## molybdenum (110) with 0.5 monolayer of adsorbed oxygen in threefold hollow sites, forming a (2×1) superstructure, one impact of a neutral 50 eV Ar atom, θ = 0°, impact point 0.1 Å from the topmost atom, O, trajectory 0.10 Å from O sitting 1.1 Å above the top and 1.65 Å from top-level Mo, T = 0 K, depth measured downward from the host's top atom, negative above it
r2SCAN molecular dynamics results
remark: one trajectory, not a mean
kinetic energy of the projectile (at 0.8 fs): 50.02 eV
kinetic energy of the projectile (at 5 fs): 49.86 eV
kinetic energy of the projectile (at 9.2 fs): 48.19 eV
kinetic energy of the projectile (at 13.6 fs): 39.23 eV
kinetic energy of the projectile (at 17.7 fs): 23.09 eV
kinetic energy of the projectile (at 20 fs): 13.35 eV

## rearranged form of bare β-Si3N4(0001), one impact of a neutral 5 eV H atom, incident along the normal, aimed at a point 0.1 Å from the highest Si atom, on a line that passes 0.10 Å from Si 0.6 Å below the top and 1.66 Å from N at the top, slab at 0 K, depths below the host's highest atom, negative above it
r2SCAN molecular dynamics results
remark: one trajectory, not a mean
kinetic energy of the projectile (at 0.3 fs): 5.05 eV
kinetic energy of the projectile (at 2.3 fs): 5.10 eV
kinetic energy of the projectile (at 4.3 fs): 5.18 eV
kinetic energy of the projectile (at 6.4 fs): 3.09 eV
kinetic energy of the projectile (at 7.6 fs): 0.08 eV
kinetic energy of the projectile (at 10.1 fs): 4.51 eV

## GaN(0001), with three Cl for every four top Ga atoms, one impact of a neutral 25 eV Kr atom, incident along the normal, on a line that passes 1.42 Å from Cl 1.8 Å above the top and 0.16 Å from Ga 0.1 Å below the top, slab at 0 K, depths below the host's highest atom, negative above it
r2SCAN molecular dynamics results
remark: one trajectory, not a mean
kinetic energy of the projectile (at 66.5 fs): 4.89 eV
kinetic energy of the projectile (at 145.1 fs): 1.25 eV
kinetic energy of the projectile (at 209.7 fs): 2.06 eV
kinetic energy of the projectile (at 285.5 fs): 3.66 eV
kinetic energy of the projectile (at 330.4 fs): 3.75 eV

## W(100) without adsorbates, one impact of a neutral 25 eV He atom, θ = 0° from the surface normal, impact parameters b_1 = 1.86 Å and b_2 = 1.99 Å (both top-layer W), T_slab = 0 K, depth = 0 at the topmost host atom, negative above
r2SCAN molecular dynamics results
remark: one trajectory, not a mean
kinetic energy of the projectile (at 12.4 fs): 11.77 eV
kinetic energy of the projectile (at 14.9 fs): 17.08 eV
kinetic energy of the projectile (at 28.4 fs): 0.72 eV
kinetic energy of the projectile (at 50.9 fs): 11.17 eV
kinetic energy of the projectile (at 125.9 fs): 2.29 eV
kinetic energy of the projectile (at 276.3 fs): 0.95 eV

## Al(100) without adsorbates, one impact of a neutral 25 eV Ar atom, 0° off normal, aimed 0.1 Å from the uppermost Al, initial line of flight 0.10 Å from top Al and 1.90 Å from Al at depth 2.1 Å, T_sub = 0 K, depth w.r.t. the uppermost host atom (+ below, − above)
r2SCAN molecular dynamics results
remark: one trajectory, not a mean
kinetic energy of the projectile (at 1.2 fs): 25.02 eV
kinetic energy of the projectile (at 7.1 fs): 24.95 eV
kinetic energy of the projectile (at 13 fs): 24.43 eV
kinetic energy of the projectile (at 19.1 fs): 22.32 eV
kinetic energy of the projectile (at 26 fs): 8.73 eV
kinetic energy of the projectile (at 27.5 fs): 5.45 eV

## amorphous SiO2 (1.4 free OH nm⁻²), one impact of a neutral 25 eV Ne atom, incident along the normal, aimed at a point 0.1 Å from the highest Si atom, on a line that passes 1.28 Å from O at the top and 1.96 Å from H 0.1 Å above the top, slab at 0 K, at the moment of the greatest force on the projectile
r2SCAN molecular dynamics results
remark: the total energy wasn't well conserved; one trajectory, not a mean; a learned potential made the glass
kinetic energy of the projectile: 5.71 eV

## Si(100)-(2×1), with one Cl on each dimer atom, one impact of a neutral 25 eV Xe atom, incident along the normal, aimed at a point 0.1 Å from the highest Si atom, on a line that passes 0.75 Å from Cl 1.9 Å above the top and 0.10 Å from Si at the top, slab at 0 K, depths below the host's highest atom, negative above it
r2SCAN molecular dynamics results
remark: one trajectory, not a mean
kinetic energy of the projectile (at 63.2 fs): 8.70 eV
kinetic energy of the projectile (at 81.3 fs): 7.55 eV
kinetic energy of the projectile (at 201.2 fs): 0.07 eV
kinetic energy of the projectile (at 363.2 fs): 2.19 eV
kinetic energy of the projectile (at 459.2 fs): 2.82 eV
kinetic energy of the projectile (at 579.2 fs): 2.85 eV

## bare TiN(100) surface, one impact of a neutral 35 eV Ar atom, θ = 0°, aim point 0.1 Å from the topmost Ti, impact parameter 0.10 Å to an Ti at depth 0.2 Å and 0.10 Å to an N at depth 2.2 Å, T = 0 K, depth positive below the host's top atom, negative above
r2SCAN molecular dynamics results
remark: one trajectory, not a mean
kinetic energy of the projectile (at 37.7 fs): 2.19 eV
kinetic energy of the projectile (at 55.4 fs): 3.27 eV
kinetic energy of the projectile (at 71.8 fs): 3.54 eV
kinetic energy of the projectile (at 88.1 fs): 3.59 eV
kinetic energy of the projectile (at 104.8 fs): 3.57 eV
kinetic energy of the projectile (at 119.7 fs): 3.56 eV